First-principles data

Formula & Space group & Case & Method & Remark & Result \\
\hline
Zr substituting for Cu in amorphous Cu₅₀Ta₅₀ & - & averaged over sites & r2SCAN meta-GGA & not checked against measurements; a learned potential made the glass; only 1 site gave a value; sites were chosen for an easy hop of the host's atom & solute–vacancy binding energy for an adjacent Cu vacancy (positive = attraction) 0.00 eV; vacancy-mediated migration barrier into an adjacent Cu vacancy 0.55 eV \\
Ta(110) with a terrace F coverage of 3.3 nm⁻² & - & etch step *TaF2 + *F → TaF3(g) (the Ta is an adatom, and takes F from the terrace), A = 1.23 nm² per surface cell & RPBE//r²SCAN+rVV10 & not checked against measurements; a structure isn't fully relaxed & effective activation energy Ea,eff (largest uphill climb from any state to a later one, desorption included) 3.02 eV \\
amorphous Ga-Zn oxide (Ga:Zn = 2:1) & - & O atom (bonded to 2 Ga and 1 Zn; 3.34 Å from the defect) at an O vacancy with one H 2.5 Å away (charge -1; as H on metal; the missing O was bonded to 2 Ga and 2 Zn; the metals nearest to the vacant site are Zn at 1.6 Å, Ga at 2.1 Å, Ga at 2.2 Å, Zn at 2.4 Å and Ga at 3.6 Å) & r2SCAN meta-GGA & such values missed their lab check; a learned potential made the glass; metals trap two of the electrons & ¹⁷O quadrupolar coupling constant C_Q 5.63 MHz; ηQ 0.13 \\
hydroxylated β-Ga₂O₃(010) with a terminal-OH coverage of 5.8 per nm² and a bridging-OH coverage of 5.8 per nm² & - & reaction OH* + NH3 → NH2* + H2O (surface group's replacement), lateral cell area of 1.37 nm² & transition-state theory on RPBE//r²SCAN+rVV10 & not checked against measurements; the barrier may be largely the molecule's release from another site & log10 of the number of barrier crossings per second per free site from the gas at 1 Torr, 200 °C -3.8; log10 of the number of barrier crossings per second per free site from the gas at 1 Torr, 300 °C -2.8; log10 of the number of barrier crossings per second per free site from the gas at 1 Torr, 400 °C -2.0; log10 of the surface reaction rate constant in s⁻¹, starting from the adsorbed state, at 100 °C 1.4; log10 of the surface reaction rate constant in s⁻¹, starting from the adsorbed state, at 200 °C 3.9; log10 of the surface reaction rate constant in s⁻¹, starting from the adsorbed state, at 300 °C 5.5 \\
Ir1 O2 & P4₂/mnm, #136 & Co impurity, Δμi ≤ 0 and vacancy E_f ≥ 0 as the only bounds on the rich limits, no limits from other compounds & PBEsol on r²SCAN geometries & the same calculation in r2SCAN missed its lab check; this route is in doubt & equilibrium activation energy for diffusion by the Ir vacancy mechanism, relative to its most stable site (Ir-rich limit) 7.17 eV; activation energy for Ir-vacancy-mediated diffusion at equilibrium under O-rich conditions, referenced to the most stable site 4.51 eV \\
adatom of Cl on the Se face of free-standing Janus 2H-WSSe monolayer & - & - & r²SCAN+rVV10 & not checked against measurements & binding energy of the free neutral atom to the sheet (positive if bound) 0.95 eV \\
2×1-reconstructed 3C-SiC(001) surface, otherwise fully H-terminated & - & reaction SiCl2(g) + CH3* → CH2(SiHCl2)* (insertion in a surface bond) at a surface Si atom, H adsorbed on a neighbouring Si atom, 1.52 nm² slab cell & rev-vdW-DF2//r²SCAN+rVV10 & not checked against measurements & ΔE_ads before reaction (negative if bound) -0.38 eV; reaction energy with the separated reactants as the zero of energy, to the product -1.57 eV \\
baddeleyite-type HfO₂ & - & N-on-O substitution neighboring a Ca-on-Hf substitution, charge -2, spin 1/2, on the O site with 4 Hf at a mean 2.20 Å, about C1 symmetry, nucleus: Ca with 6 O at 2.18 to 2.36 Å and 1 N at 2.48 Å, part of the defect, 2.48 Å from the atom with the most spin & HSE06 hybrid DFT & the isotropic part lacks core polarization & ⁴³Ca Fermi contact coupling -7.57 MHz; anisotropic ⁴³Ca hyperfine constant b (A∥ = a + 2b) -2.66 MHz \\
zircon (ZrSiO₄) & - & F-on-O substitution neighboring a F-on-O substitution, charge +1, spin 1/2, about C2 symmetry, nucleus: F with 1 Si at 1.66 Å and 2 Zr at 2.32 to 2.51 Å, part of the defect, 2.32 Å from the atom with the most spin, mean of 2 alike & PBEsol on HSE06 geometries & this charge is never the stable one & net spin within the atom's Voronoi cell 0.035 electrons \\
Co1 Si2 & Fm-3m, #225 & freestanding 1.13-nm-thick (110)-oriented thin film, slab of 6 atomic layers, ordered H adlayer (5 atoms/nm²) on the top surface, 300 K, transport along [1-10] & r2SCAN meta-GGA & not checked against measurements & width-normalised Sharvin conductance GSh/W 9.85 G₀/nm; Sharvin conductance per unit cross section GSh/A 0.677 ×10¹⁵ S/m²; specific ballistic conductance (G/A) divided by its bulk value 0.848; (σ/τ)/(σ/τ)_bulk at equal constant τ 0.621; ballistic conductance relative to the clean film along the same crystal direction 1.04 \\
wurtzite ZnO & P6₃mc, #186 & Pt-on-Zn substitution, charge state 0 with 2 unpaired spins, Pt displaced off the lattice site & r2SCAN meta-GGA & - & d(Pt–O) for the nearest O atom among the neighbours of Pt and of its original site 2.05 Å; 2nd shortest Pt–O distance, counting neighbors of Pt and of its unrelaxed position 2.10 Å; Pt–O distance (3rd to 4th nearest O among the neighbors of Pt and of its initial site) 2.26 Å \\
elementary step CH₃CH₂I(ads) → CH₂CH₂I(ads) + H(ads) on Mo(110) at a toluene precoverage of 1.1 nm⁻² & - & lateral cell area: 1.75 nm² & rev-vdW-DF2 & this method missed its lab check on clean surfaces' barriers; the path may rise further; any barrier to entering the layer is left out; only an estimate, as no saddle converged; further bonds break past the saddle; the top lies below the separated reactants or products & transition-state energy relative to the gas-phase reactant -1.18 eV \\
borosilicate glass with an atomic ratio B:Si = 4:15 (modeled as Si₃₀B₈O₇₂) & - & one CO2 molecule & transition-state theory on r²SCAN+rVV10 & not checked against measurements; the glass is a bond-switching model; uncertain by an order of magnitude or more; a real film may be far more permeable & log10 permeability in mol/(m s Pa) at 200 °C (dilute-gas limit, median of 5 cells) -24.1; log10 permeability in mol/(m s Pa) at 400 °C (dilute-gas limit, median of 5 cells) -21.7; log10 permeability in mol/(m s Pa) at 900 °C (dilute-gas limit, median of 5 cells) -19.0 \\
amorphous In-Ga-Zn oxide (In:Ga:Zn = 3:1:1) & - & O atom (bonded to 3 In; 2.83 Å from the defect) at an O vacancy (charge 0; the missing O was bonded to 2 In and 1 Ga; nearest metals In at 1.4 Å, Ga at 1.8 Å, In at 2.9 Å, In at 3.3 Å and Zn at 3.5 Å) & r2SCAN meta-GGA & not checked against measurements; a learned potential made the glass; includes a lasting rearrangement of the glass; with the core hole its sign may differ & initial-state O 1s core-level shift (CLS) from the mean O binding energy in the defect-free film -0.21 eV; O 1s BE shift (initial state only, same atom, defective minus pristine) -0.02 eV \\
α-cristobalite SiO2(101) with 4.9 single silanols per nm² & - & band of the Si-O stretch of OH bonded to Al and Si (one mode per cell) at the reacting site after the step O-SiMe3* + AlMe3 → O-AlMe2* + SiMe4 (earlier: SiMe3(NMe2) binds at O-H and loses NMe2 as HNMe2), 1.6 nm² cell & rev-vdW-DF2 & not checked against measurements; the product may have lower forms; less sure, as it couples to atoms that were held & IIR per cell (E ⊥ surface) 20 km/mol \\
MgO & Fm-3m & Mn on Mg's site, charge +1, spin 2, about D4h symmetry & DD-PBE0 on HSE06 geometries & - & summed spin population Σρ(Mg) 0.01 electrons; summed spin population Σρ(Mn) 3.79 electrons; summed spin population Σρ(O) 0.20 electrons \\
non-crystalline In–Ga–Zn oxide with [In]:[Ga]:[Zn] = 1:3:2 & - & O atom (bonded to 2 In, 1 Ga and 1 Zn; to 2 In and 1 Ga without the defect; 3.07 Å from the defect) at an O vacancy (charge 0; the missing O was bonded to 1 In, 1 Ga and 2 Zn; nearest metals In at 1.5 Å, Zn at 1.8 Å, Ga at 2.0 Å, Zn at 2.5 Å and Ga at 3.6 Å) & LAK on r²SCAN geometries & such values missed their lab check; a learned potential made the glass & ¹⁷O quadrupolar coupling constant C_Q 2.33 MHz \\
interstitial O near the interface of amorphous HfO2 on amorphous In2O3 & - & 1.0 Å into the amorphous In2O3 from interface 1, bonded to 1 Hf + 2 In at charge +2, bonded to 2 Hf + 2 In at charge -2 & HISS & one site in one model; shallow levels aren't counted; the defect moves or rebonds away from this site; its depth differs with its charge & stable charge state at the VBM of amorphous In₂O₃ 2 e; q(EF = E_CBM), a-In₂O₃ -2 e \\
reaction Al(CH3)2(Cp)* → Al(CH3)2* + (Cp)* on Al-terminated NiAl(100) & - & - & RPBE//rev-vdW-DF2 & an adsorbate's ring lies on the surface, and has nearly left its metal; no saddle was found on the path & activation energy along the proposed path, from the adsorbed reactant 0.05 eV \\
single F-for-O substitution in an amorphous oxide with cation composition In:Ga:Zn = 1:3:6 & - & - & r2SCAN meta-GGA & a learned potential made the glass; not checked against measurements; a lower hop is often missed; one hop doesn't show how mobile it is & site-to-site standard deviation of the lowest single-hop migration barrier of F in charge state +1 0.50 eV \\
atomic Rh on a single PtSe₂ sheet (1T polytype, isolated adatom) & - & - & transition-state theory on HSE06//r²SCAN+rVV10 with r²SCAN+rVV10's prefactor & the same calculation in r2SCAN+rVV10 missed its lab check on barriers & single-path hopping rate in the most favorable direction at 25 °C 900000 s⁻¹; single-path hopping rate in the most favorable direction at 100 °C 2e+07 s⁻¹; single-path hopping rate in the most favorable direction at 250 °C 6.8e+08 s⁻¹; single-path hopping rate in the most favorable direction at 400 °C 4.8e+09 s⁻¹ \\
an O vacancy in amorphous In-Ga-Zn oxide (In:Ga:Zn = 4:1:1) & - & mean over 6 sites with 4 In around the O site & HSE06 hybrid DFT & a learned potential made the glass; not checked against measurements; the RPA puts such levels lower in energy; some of its traps are shallow in r2SCAN, and may ionise in a larger cell; leaves out sites that trap nothing; at some sites another trap is over 1 eV lower & energy of the conduction band minimum relative to the (+2/0) transition level, after any downhill hop at each charge -0.59 eV \\
wurtzite GaN & - & Ca-on-Ga substitution neighboring a Be-on-Ga substitution, μ_tot(q = 0) = 0 μB, μ_tot(q = -1) = 1 μB & DD-r²SCAN & - & configuration-coordinate difference ΔQ between the q = 0 and q = -1 equilibrium geometries 5.08 amu^½ Å; largest atom displacement on changing charge state, 0/-1 0.76 Å \\
reaction H2O* + O* → 2 OH* on Si-terminated TaSi2(10-12) precovered with 11.8 O per nm² & - & lateral cell area: 1.53 nm² & optB88-vdW//rev-vdW-DF2 & the same calculation in rev-vdW-DF2 missed its lab check on clean surfaces' barriers; the layer has a lower arrangement that the search missed; the surface itself rearranges; the layer rearranges into a lower form than its reference; the barrier may be too low, as DFT didn't follow the whole path & ETS(covered) − ETS(clean), both relative to the gas phase -0.35 eV \\